Calculated properties

GGA-PBEsol run on CsAgCdTe2(100) surface in I-4m2, t_film = 4.6 Å finished: calculated smallest direct gap = 1.184 eV